First-principles data

When a two-dimensional crystal of YI3 is calculated with LDA, the electron affinity is 3.91 eV. When a sheet of SnBiSbTe4 (+2% uniaxial strain in its plane, at right angles to a shortest lattice vector) is calculated with PBE, the electron affinity is 4.52 eV. When a two-dimensional crystal of Mo2SeTe3 is calculated with r2SCAN (remark: doubtful), the electron affinity is 4.05 eV. We ran r2SCAN on a two-dimensional crystal of InTe and found that its electron affinity is 3.77 eV. We ran PBE0@PBE on a two-dimensional crystal of BiSbTe3 (remark: doubtful) and found that its electron affinity is 3.83 eV. When a two-dimensional crystal of Ge2Sb2S5 is calculated with r2SCAN, the electron affinity is 4.85 eV. We ran HSE06@PBE on a two-dimensional crystal of Ga2SeS (remark: doubtful) and found that its electron affinity is 3.53 eV. We ran PBE on a sheet of MoS2 (-1.2% biaxial strain in its plane) and found that its electron affinity is 4.05 eV. We ran PBEsol on a two-dimensional crystal of MgCdI4 and found that its electron affinity is 4.00 eV. We ran HSE06 on a two-dimensional crystal of InBCO (remark: doubtful) and found that its electron affinity is 6.17 eV. When a two-dimensional crystal of WSe2 is calculated with PBE, the electron affinity is 3.55 eV. We ran PBEsol on a two-dimensional crystal of Bi2Se3 and found that its electron affinity is 4.51 eV. When a sheet of SnBiSbS4 is calculated with PBEsol (remark: doubtful), the electron affinity is 5.29 eV. When a two-dimensional crystal of MgGeI4 (constrained to the CdGeI4 lattice) is calculated with HSE06, the electron affinity is 3.15 eV. We ran r2SCAN on a two-dimensional crystal of PtO2 and found that its electron affinity is 5.31 eV. We ran WC on a sheet of SnGeSSe (-1% uniaxial strain along a shortest lattice vector) and found that its electron affinity is 3.88 eV. When a two-dimensional crystal of SnZnSSe is calculated with PW91 (remark: doubtful), the electron affinity is 4.70 eV. We ran PBEsol on a two-dimensional crystal of Bi2Te3 (both in-plane lattice constants changed by -1%) and found that its electron affinity is 4.28 eV. When a sheet of PtZrSSe3 (-1.5% biaxial strain in its plane) is calculated with PBEsol (remark: doubtful), the electron affinity is 4.76 eV. We ran PBEsol on a two-dimensional crystal of Ga2TeSe (remark: doubtful) and found that its electron affinity is 4.07 eV. When a sheet of W3MoTe8 is calculated with PBEsol, the electron affinity is 3.61 eV. We ran PBE on a two-dimensional crystal of PbI2 and found that its electron affinity is 3.95 eV. We ran LDA on a two-dimensional crystal of Al4Te2SeS and found that its electron affinity is 4.20 eV. When a two-dimensional crystal of WS2 is calculated with PBE, the electron affinity is 3.87 eV. We ran PBE on a two-dimensional crystal of SnO2 and found that its electron affinity is 5.76 eV. When a two-dimensional crystal of Hf3S4Se2 is calculated with r2SCAN (remark: doubtful), the electron affinity is 4.93 eV. We ran PBEsol+D3(BJ) on a sheet of BiAsSTe2 (on the lattice of BiSbSTe2) (remark: doubtful) and found that its electron affinity is 4.61 eV. We ran PBEsol on a sheet of ZrSSe (remark: doubtful) and found that its electron affinity is 5.19 eV. We ran PBEsol on a two-dimensional crystal of HfZrS4 and found that its electron affinity is 5.32 eV. We ran PBEsol on a two-dimensional crystal of InGaS2 (ε_xx = +1%, other strain components zero, x ∥ shortest lattice vector) and found that its electron affinity is 4.49 eV. When a sheet of HfZrS2Se2 (-1% biaxial strain in its plane) is calculated with PBEsol, the electron affinity is 5.26 eV. We ran r²SCAN+rVV10 on a two-dimensional crystal of BiSb3S6 and found that its electron affinity is 5.07 eV.